Simulation summary

Calculations on monoclinic TiV2O4 in C2/m with r²SCAN+U yield a bulk elastic modulus of 156 GPa. With r2SCAN meta-GGA, we obtain for monoclinic Ba2YFeO5 in P2_1/c an atomic volume of 16.6 Å³/atom. Calculations on Hg2NiTeO6 in R-3 with HSE06 hybrid DFT yield a calculated smallest valence-to-conduction band separation at the same k-point of 1.92 eV, a ρ_calc of 9.58 g/cm3 and an energy relative to competing phases of 70 meV/atom. Calculations on a (10-1)-oriented surface of monoclinic BaMg6Si2 in C2/m with r2SCAN meta-GGA yield a surface energy σ of 0.70 J m-2.